Computed values

formula; space group; system; method; result
Nb5Si3; Fmmm; substitutional antimony impurity at the silicon site (SbSi) (site 3 of 3), 1 in every 12 substituted; DFT (r2SCAN); "unit-cell parameter a 9.365 Å; length of lattice vector b 9.399 Å; cell length c 11.93 Å; ⟨d⟩ from the doped site to its 9 NNs 2.712 Å; relative change in mean atomic volume 1.923 %"
Sn2Co2Ca; I4/mmm; -; DFT (PBEsol); ΔH_f -0.22 eV/atom